First-principles data

wurtzite aluminum nitride in No. 186, Pt dopant on an Al site, charge +2, spin 1/2, about Cs symmetry, nucleus: Al with 4 N at 1.87 to 1.96 Å, 3.25 Å from the atom with the most spin, mean of 2 alike by DFT-HSE06 → quadrupole coupling eQVzz/h of ²⁷Al 5.77 MHz, field-gradient asymmetry η 0.48, net spin on the atom (in its Voronoi cell) 0.002 electrons, net s spin on the atom (in its PAW sphere) 0.001 electrons, net p spin on the atom (in its PAW sphere) 0.001 electrons
α-alumina in No. 167, La–C complex (La_Al–C_Al), charge 0, spin 1/2, about C1 symmetry, nucleus: Al with 6 O at 1.76 to 2.05 Å, 2.44 Å from the atom with the most spin by DFT-HSE06 → quadrupole coupling eQVzz/h of ²⁷Al -8.32 MHz, field-gradient asymmetry η 0.17, net spin on the atom (in its Voronoi cell) 0.004 electrons, net s spin on the atom (in its PAW sphere) 0.001 electrons, net p spin on the atom (in its PAW sphere) 0.001 electrons